With transition-state theory on r²SCAN+rVV10 (no better than guessing on published processes), we obtain for the initial uptake of RuO4 with no inhibitor on bare Ru(0001) versus α-cristobalite SiO2(101) with 4.9 single silanols per nm² (gas-phase precursor at a pressure of 10 Pa) (remark: this method missed its lab check on sticking probabilities; first steps on ideal surfaces, not a film's selectivity; the limits are for a further step that takes 1 s or no time; this approach missed its lab check on selectivity; uptake on Ru(0001) may be too high) a lower limit of log10 of the uptake rate on Ru(0001) over that on hydroxylated cristobalite (150 °C) of 13.3, a lower limit of log10 of the uptake rate on Ru(0001) over that on hydroxylated cristobalite (250 °C) of 11.4, a lower limit of log10 of the uptake rate on Ru(0001) over that on hydroxylated cristobalite (350 °C) of 10.1, a upper limit of log10 of the uptake rate on Ru(0001) over that on hydroxylated cristobalite (150 °C) of 23.6, a upper limit of log10 of the uptake rate on Ru(0001) over that on hydroxylated cristobalite (250 °C) of 22.2 and a upper limit of log10 of the uptake rate on Ru(0001) over that on hydroxylated cristobalite (350 °C) of 21.3.